First-principles data

According to phonons at Γ and the response to a field (r2SCAN+rVV10), Al2CaSe4 (space group R-3m) (temperature: 300, bands: hse06, carriers: holes, doping: 19) has a static permittivity, as AMSET was given it of 8.5 and a polar phonon's effective energy of 31 meV.

At the phonons at Γ and the response to a field (r2SCAN+rVV10) level, Al2GeI2 (space group I-4m2) (temperature: 300, bands: hse06, carriers: holes, doping: 19) shows a static permittivity, as AMSET was given it of 8.3 and a polar phonon's effective energy of 27 meV.

At the phonons at Γ and the response to a field (r2SCAN+rVV10) level, tetragonal PbTiO3 (space group P4mm) (temperature: 300, carriers: holes, doping: 19) shows a static permittivity, as AMSET was given it of 68.9 and a polar phonon's effective energy of 62 meV.

According to phonons at Γ and the response to a field (r2SCAN+rVV10), ordered In0.5Al0.5I2 (space group I4_1/a) (temperature: 300, bands: hse06, carriers: holes, doping: 19) has a static permittivity, as AMSET was given it of 14.5 and a polar phonon's effective energy of 9 meV.

At the phonons at Γ and the response to a field (r2SCAN+rVV10) level, cinnabar HgTe (space group P3121) (temperature: 300, carriers: electrons, doping: 19) shows a static permittivity, as AMSET was given it of 32.7 and a polar phonon's effective energy of 9 meV.

At the phonons at Γ and the response to a field (r2SCAN) level, ZnBa2S3 (space group Pnma) (temperature: 300, bands: hse06, carriers: holes, doping: 19) shows a static permittivity, as AMSET was given it of 12.7 and a polar phonon's effective energy of 31 meV.

According to phonons at Γ and the response to a field (r2SCAN+rVV10), MgIBr (space group R3m) has a static permittivity, as AMSET was given it of 6.7 and a polar phonon's effective energy of 34 meV.

At the phonons at Γ and the response to a field (r2SCAN) level, Be2GeO4 (space group P2_1/c) (temperature: 300, bands: hse06, carriers: electrons, doping: 19) shows a static permittivity, as AMSET was given it of 6.6 and a polar phonon's effective energy of 88 meV.

According to phonons at Γ and the response to a field (r2SCAN+rVV10), Al2BaTe4 (space group I422) (temperature: 300, carriers: electrons, doping: 19) has a static permittivity, as AMSET was given it of 9.8 and a polar phonon's effective energy of 18 meV.

According to phonons at Γ and the response to a field (r2SCAN), wurtz-stannite copper zinc silicon sulfide (temperature: 300, bands: hse06, carriers: holes, doping: 19) has a static permittivity, as AMSET was given it of 8.8 and a polar phonon's effective energy of 37 meV.

According to phonons at Γ and the response to a field (r2SCAN+rVV10), potassium dichloroargentate (space group P4/mmm) (temperature: 300, carriers: holes, doping: 19) has a static permittivity, as AMSET was given it of 6.4 and a polar phonon's effective energy of 20 meV.

According to phonons at Γ and the response to a field (r2SCAN+rVV10), Ga4As3SCl (space group Pmn2_1) (temperature: 300, bands: hse06, carriers: electrons, doping: 19) has a static permittivity, as AMSET was given it of 10.0 and a polar phonon's effective energy of 26 meV.

According to phonons at Γ and the response to a field (r2SCAN+rVV10), ScTlSe2 (space group R-3m) (temperature: 600, carriers: electrons, doping: 19) has a static permittivity, as AMSET was given it of 25.7 and a polar phonon's effective energy of 22 meV.

According to phonons at Γ and the response to a field (r2SCAN+rVV10), NaBiTe2 (space group R-3m) (temperature: 300, carriers: holes, doping: 19) has a static permittivity, as AMSET was given it of 42.0 and a polar phonon's effective energy of 18 meV.

At the phonons at Γ and the response to a field (r2SCAN) level, KTaWN4 (space group I-4) (temperature: 300, bands: hse06, carriers: holes, doping: 19) shows a static permittivity, as AMSET was given it of 12.7 and a polar phonon's effective energy of 61 meV.

At the phonons at Γ and the response to a field (PBEsol) level, HoSI (space group Pmmn) shows a static permittivity, as AMSET was given it of 9.6 and a polar phonon's effective energy of 25 meV.

According to phonons at Γ and the response to a field (r2SCAN+rVV10), LuNaSe2 (space group R-3m) has a static permittivity, as AMSET was given it of 12.5 and a polar phonon's effective energy of 27 meV.

At the phonons at Γ and the response to a field (r2SCAN+D4) level, ThH2I2 (space group P-3m1) (temperature: 300, carriers: holes, doping: 19) shows a static permittivity, as AMSET was given it of 10.7 and a polar phonon's effective energy of 27 meV.

According to phonons at Γ and the response to a field (r2SCAN+rVV10), BiNaCs2Br6 (space group I4/m) (temperature: 300, bands: hse06, carriers: holes, doping: 19) has a static permittivity, as AMSET was given it of 8.2 and a polar phonon's effective energy of 16 meV.

At the phonons at Γ and the response to a field (r2SCAN+rVV10) level, orthorhombic lead(II) chloride (temperature: 300, carriers: holes, doping: 19) shows a static permittivity, as AMSET was given it of 31.7 and a polar phonon's effective energy of 23 meV.

According to phonons at Γ and the response to a field (r2SCAN), K2TiWN4 (space group I-4) (temperature: 300, bands: hse06, carriers: holes, doping: 19) has a static permittivity, as AMSET was given it of 14.7 and a polar phonon's effective energy of 54 meV.

At the phonons at Γ and the response to a field (r2SCAN) level, Al4O9B2 (space group Cmc2_1) (temperature: 300, bands: hse06, carriers: holes, doping: 19) shows a static permittivity, as AMSET was given it of 6.6 and a polar phonon's effective energy of 86 meV.

According to phonons at Γ and the response to a field (r2SCAN), yttrium pentaphosphide (space group P2_1/m) (temperature: 300, bands: hse06, carriers: holes, doping: 19) has a static permittivity, as AMSET was given it of 13.4 and a polar phonon's effective energy of 27 meV.

According to phonons at Γ and the response to a field (r2SCAN), Ga2Al4O9 (space group P-3c1) (temperature: 300, bands: hse06, carriers: holes, doping: 19) has a static permittivity, as AMSET was given it of 11.2.

According to phonons at Γ and the response to a field (r2SCAN), Ba2TiSnO6 (space group Fm-3m) (temperature: 600, bands: hse06, carriers: electrons, doping: 21) has a static permittivity, as AMSET was given it of 29.8 and a polar phonon's effective energy of 73 meV.

At the phonons at Γ and the response to a field (r2SCAN) level, LiAsSeS (space group Cc) shows a static permittivity, as AMSET was given it of 24.2 and a polar phonon's effective energy of 29 meV.

According to phonons at Γ and the response to a field (PBEsol), RbSmSe2 (space group R-3m) has a static permittivity, as AMSET was given it of 13.6 and a polar phonon's effective energy of 22 meV.

According to phonons at Γ and the response to a field (r2SCAN+rVV10), Au2BrCl (space group Cmm2) (temperature: 300, carriers: holes, doping: 19) has a static permittivity, as AMSET was given it of 6.2 and a polar phonon's effective energy of 15 meV.

At the phonons at Γ and the response to a field (r2SCAN+rVV10) level, BeICl (space group P4_2/nmc) (temperature: 300, bands: hse06, carriers: holes, doping: 19) shows a static permittivity, as AMSET was given it of 4.8 and a polar phonon's effective energy of 58 meV.

According to phonons at Γ and the response to a field (r2SCAN+rVV10), AgBI4 (space group I-4) (temperature: 300, bands: hse06, carriers: holes, doping: 19) has a static permittivity, as AMSET was given it of 5.6 and a polar phonon's effective energy of 11 meV.

According to phonons at Γ and the response to a field (r2SCAN), LiCuIn2S4 (space group I-4) has a static permittivity, as AMSET was given it of 9.1 and a polar phonon's effective energy of 36 meV.

According to phonons at Γ and the response to a field (r2SCAN+rVV10), palladium chloride (space group C2/m) (temperature: 300, bands: hse06, carriers: holes, doping: 19) has a static permittivity, as AMSET was given it of 5.3 and a polar phonon's effective energy of 29 meV.